| Crystal | Space group | Case | Method | Remark | Result | experiment |
|---|---|---|---|---|---|---|
| Fe2P-type Pt<sub>2</sub>Ge | P-62m | - | GGA-PBE | - | electronic DOS in a window of about ±0.2 eV centered on the Fermi energy 0.221 states/eV per atom | - |
| TiO2 | P6222 | (10-11) surface, 3.9 Å film | HSEsol | - | electron affinity (EA) 4.34 eV | TiO2 (rutile, P42/mnm): electron affinity 4 eV (single crystal, vacuum-reduced n-type, derived using Au work function 4.9 eV, Au Schottky barrier height) |
| HfN | P63/mmc | - | r²SCAN | doubtful: it includes the strain energy of another functional's geometry | E<sub>form</sub> -1.96 eV/atom | HfN (Fm-3m): formation enthalpy -369.3 kJ/mol (298 K) |
| B2 CoFe | Pm-3m | (110) surface, 8.0 Å film | r²SCAN | doubtful: it includes the strain energy of another functional's geometry | γ<sub>surf</sub> 2.65 J m-2 | - |
| Al4As3P | P-43m | - | PET-MAD-S 1.6+D3(BJ) (machine-learned potential) | - | E<sub>form</sub> -0.62 eV/atom | - |
| alpha-lithium gallate | - | Li<sub>Ga</sub><sup>×</sup>, 28-atom cell | DFT-LDA | - | net spin magnetization integrated over the cell 2 Bohr magnetons; largest local magnetic moment (spin contribution) 0.203 Bohr magnetons | - |
| Al<sub>2</sub>PSb | Cm | (010)-oriented surface, 8.3 Å film | HSE06@PBE | - | ionization potential 5.59 eV | - |
| WSSe | - | V<sub>W</sub><sup>×</sup> in a sheet, 36-atom cell | HSE | - | calculated largest energy gap near the Fermi level 0.926 eV; calculated E<sub>gap</sub> (HOMO-LUMO) 0.621 eV | - |
| HfTiVN<sub>3</sub> | Imm2 | (010)-oriented surface, 8.7 Å film | optB88-vdW | doubtful | magnetic moment per atom 0.11 μB/atom | - |
| SnGeSi<sub>10</sub> | Pm | - | optB88-vdW | doubtful: it includes the strain energy of another functional's geometry | E<sub>form</sub> 0.07 eV/atom | - |
| MgCuSe<sub>2</sub> | Pmn2<sub>1</sub> | (100)-oriented surface, 4.0 Å film | PET-MAD-S 1.6 (machine-learned potential) | - | γ<sub>surf</sub> 0.39 J m-2 | - |
| Co<sub>6</sub>MoSi<sub>6</sub> | P6/mmm | - | PET-OMat-S (machine-learned potential) | without LO-TO splitting | highest Γ-point phonon frequency 494 cm-1 | - |
| MnMoN<sub>2</sub> | P6<sub>3</sub>/mmc | - | DFT-LDA | - | electronic DOS in a window of about ±0.2 eV centered on the Fermi energy 0.474 states/eV per atom; largest local magnetic moment (spin contribution) 1.812 Bohr magnetons | - |
| SbRhS<sub>4</sub> | - | Bi<sub>S</sub> (next to 3 Rh) in a sheet, 4.17% Bi | GGA-PBEsol | - | distance between the outermost atomic planes 3.521 Å; average bond length at the dopant site (3 nearest neighbors) 2.731 Å; change in the in-plane area per atom -1.685 % | - |
| AuCu3-type LaPd<sub>3</sub> | - | - | GGA-PBE | doubtful | electronic DOS in a window of about ±0.2 eV centered on the Fermi energy 0.242 states/eV per atom | - |
| GaAlO3 | R-3 | (0001) surface, 17.9 Å film | GGA-PBEsol | - | electron affinity (EA) 2.98 eV | - |
| TiNbO4 | Pmma | Zr substituting for Ti, 1 in 4 | GGA-PBEsol | - | substitutional energy -0.38 eV | - |
| Na<sub>3</sub>AgGe<sub>2</sub>S<sub>6</sub> | P1 | - | r²SCAN | - | ρ 2.943 g/cm3; mean nearest-neighbor separation 2.361 Å; length of lattice vector a 5.971 Å; cell length b 7.383 Å; cell length c 7.525 Å; average nearest-neighbor distance around Ag (CN = 4) 2.616 Å | - |
| ScAlSi<sub>2</sub>O<sub>7</sub> | C2 | - | r²SCAN | - | ρ 3.475 g/cm3; mean nearest-neighbor separation 1.689 Å; average nearest-neighbor distance around Al (CN = 6) 1.927 Å | - |
| TaRu<sub>2</sub>Al | P4/mmm | (110)-oriented surface, 4.4 Å film | GGA-PBEsol | - | γ<sub>surf</sub> 2.63 J m-2 | - |
| K<sub>4</sub>ZnP<sub>2</sub> | R-3m | - | HSE | - | calculated largest energy gap near the Fermi level 1.754 eV; calculated E<sub>gap</sub> (HOMO-LUMO) 1.754 eV | - |
| AgCu<sub>2</sub>Al<sub>3</sub> | C2 | (100)-oriented surface, 6.8 Å film | GGA-PBEsol | - | γ<sub>surf</sub> 0.73 J m-2 | - |
| Sc<sub>2</sub>GaAlO<sub>6</sub> | R3 | V<sub>Al</sub><sup>×</sup>, 40-atom cell | vdW-DF-C09 | - | calculated largest energy gap near the Fermi level 3.836 eV; calculated E<sub>gap</sub> (HOMO-LUMO) 0.159 eV | - |
| CdHgZnTe<sub>3</sub> | Imm2 | - | PET-OMat-S (machine-learned potential) | without LO-TO splitting | highest Γ-point phonon frequency 164 cm-1 | - |